Computed values

LaOF (100) [P4/nmm] covered by BP (110) [F-43m] | r2SCAN+rVV10 with HSE06 band edges | valence band offset E_v(BP) − E_v(LaOF) -0.136 eV | conduction band offset E_c(BP) − E_c(LaOF) -4.58 eV
Pm-3m SrHg(111) on P63/mmc Ru(10-11), fit 3 | r2SCAN+rVV10 | ideal work of separation (W_sep) 2.55 J m⁻² | d_min (film–substrate) 2.77 Å | ΔΦ (SrHg relative to Ru) -2.02 eV
Ti3InN (100) [Pm-3m]/Ta2C (01-11) [P-3m1] stack | r2SCAN+rVV10 | ideal work of separation (W_sep) 4.22 J m⁻² | d_min (film–substrate) 2.14 Å | ΔΦ (Ti3InN relative to Ta2C) -0.907 eV
Al2O3 (11-23) [R-3c] covered by KPrO2 (10-14) [R-3m], lattice match 2 | r2SCAN+rVV10 with HSE06 band edges (remark: 4f levels left out) | valence band offset E_v(KPrO2) − E_v(Al2O3) 0.639 eV | conduction band offset E_c(KPrO2) − E_c(Al2O3) -2.53 eV